{"formula": "HfN", "sg": "Fm-3m", "case": "vacancy-assisted Os migration, Hf-site substitutional–vacancy pair, vacancy also on the Hf site", "xc": "DFT-r2SCAN", "remark": "not checked against measurements", "E_b(solute–vacancy), with E_b > 0 for attraction [eV]": -0.02}
{"formula": "RuSi", "sg": "Pm-3m", "case": "vacancy-assisted Pt migration, Ru-site substitutional–vacancy pair, vacancy also on the Ru site", "xc": "PBEsol on r2SCAN geometries", "remark": "not checked against measurements; may not be converged with the cell's size", "E_b(solute–vacancy), with E_b > 0 for attraction [eV]": 0.38}
{"formula": "TiB2", "sg": "P6/mmm", "case": "Y migration by the vacancy mechanism, on Ti's site, paired with a vacancy of Ti", "xc": "PBEsol on r2SCAN geometries", "remark": "not checked against measurements; may not be converged with the cell's size", "E_b(solute–vacancy), with E_b > 0 for attraction [eV]": -0.11}
{"formula": "Nb2N", "sg": "P-31m", "case": "K migration by the vacancy mechanism, on Nb's site, paired with a vacancy of Nb", "xc": "optB86b-vdW on r2SCAN geometries", "remark": "not checked against measurements", "E_b(solute–vacancy), with E_b > 0 for attraction [eV]": 1.58}
{"formula": "RuTi", "sg": "Pm-3m", "case": "Cr migration by the vacancy mechanism, on Ru's site, paired with a vacancy of Ru", "xc": "DFT-r2SCAN", "remark": "not checked against measurements", "E_b(solute–vacancy), with E_b > 0 for attraction [eV]": -0.11}
{"formula": "NbB2", "sg": "P6/mmm", "case": "La migration by the vacancy mechanism, on Nb's site, paired with a vacancy of Nb", "xc": "RPBE on r2SCAN geometries", "remark": "not checked against measurements", "E_b(solute–vacancy), with E_b > 0 for attraction [eV]": 0.02}
{"formula": "Nb4N3", "sg": "I4/mmm", "case": "vacancy-assisted Au migration, Nb-site substitutional–vacancy pair, vacancy also on the Nb site", "xc": "RPBE on r2SCAN geometries", "remark": "not checked against measurements", "E_b(solute–vacancy), with E_b > 0 for attraction [eV]": 0.78}
{"formula": "OsAl", "sg": "Pm-3m", "case": "vacancy-assisted Hf migration, initial configuration Hf on Os site plus V(Os), ground-state pair has Hf shifted to the Al site", "xc": "optB86b-vdW on r2SCAN geometries", "remark": "not checked against measurements; the host rearranges differently round the pair and the lone vacancy", "E_b(solute–vacancy), with E_b > 0 for attraction [eV]": 0.52}
{"formula": "Mo2C", "sg": "Pbcn", "case": "vacancy-assisted In migration, on the Mo site, paired with a V_Mo, axes a < c < b", "xc": "optB86b-vdW on r2SCAN geometries", "remark": "not checked against measurements", "E_b(solute–vacancy), with E_b > 0 for attraction [eV]": 0.74}
{"formula": "MoN", "sg": "Pnma", "case": "vacancy-assisted Re migration, Mo-site substitution plus Mo vacancy, b < c < a cell convention", "xc": "PBEsol on r2SCAN geometries", "remark": "not checked against measurements; the perfect host can distort, which makes this less sure", "E_b(solute–vacancy), with E_b > 0 for attraction [eV]": 0.28}
{"formula": "RuAl", "sg": "Pm-3m", "case": "Pd migration by the vacancy mechanism, starting from Pd on Al's site and a vacancy of Al, whose lowest pair has Pd moved to Ru's site", "xc": "optB86b-vdW on r2SCAN geometries", "remark": "not checked against measurements; a structure wasn't relaxed in its final electronic state; a lower, disordered structure isn't counted; the vacancy wasn't relaxed in its final electronic state", "E_b(solute–vacancy), with E_b > 0 for attraction [eV]": 0.41}
{"formula": "RhAl", "sg": "Pm-3m", "case": "vacancy-assisted Fe migration, Rh-site substitutional–vacancy pair, vacancy also on the Rh site", "xc": "DFT-r2SCAN", "remark": "not checked against measurements", "E_b(solute–vacancy), with E_b > 0 for attraction [eV]": -0.06}
{"formula": "HfC", "sg": "Fm-3m", "case": "Sb migration by the vacancy mechanism, on C's site, paired with a vacancy of C", "xc": "optB86b-vdW on r2SCAN geometries", "remark": "not checked against measurements", "E_b(solute–vacancy), with E_b > 0 for attraction [eV]": 0.19}
{"formula": "NiSi2", "sg": "Fm-3m", "case": "vacancy-assisted Fe migration, Ni-site substitutional–vacancy pair, vacancy also on the Ni site", "xc": "PBEsol on r2SCAN geometries", "remark": "not checked against measurements", "E_b(solute–vacancy), with E_b > 0 for attraction [eV]": -0.01}
{"formula": "TaC", "sg": "Fm-3m", "case": "vacancy-assisted Y migration, Ta-site substitutional–vacancy pair, vacancy also on the Ta site", "xc": "PBEsol on r2SCAN geometries", "remark": "not checked against measurements", "E_b(solute–vacancy), with E_b > 0 for attraction [eV]": -0.06}
{"formula": "ZrSi2", "sg": "Cmcm", "case": "vacancy-assisted Pt migration, substitutional on the Si site, bound to V_Si, lattice parameters c < a < b", "xc": "PBEsol on r2SCAN geometries", "remark": "not checked against measurements", "E_b(solute–vacancy), with E_b > 0 for attraction [eV]": -0.25}
{"formula": "ScAl", "sg": "Pm-3m", "case": "Pd migration by the vacancy mechanism, on Sc's site, paired with a vacancy of Sc", "xc": "PBEsol on r2SCAN geometries", "remark": "not checked against measurements; may not be converged with the cell's size", "E_b(solute–vacancy), with E_b > 0 for attraction [eV]": 0.07}
{"formula": "TaN", "sg": "P-6m2", "case": "vacancy-assisted Be migration, N-site substitutional–vacancy pair, vacancy also on the N site", "xc": "RPBE on r2SCAN geometries", "remark": "not checked against measurements; may not be converged with the cell's size", "E_b(solute–vacancy), with E_b > 0 for attraction [eV]": 0.74}
{"formula": "Pd2Si", "sg": "P-62m", "case": "vacancy-assisted Sc migration, Pd-site substitutional–vacancy pair, vacancy also on the Pd site", "xc": "optB86b-vdW on r2SCAN geometries", "remark": "not checked against measurements", "E_b(solute–vacancy), with E_b > 0 for attraction [eV]": 0.16}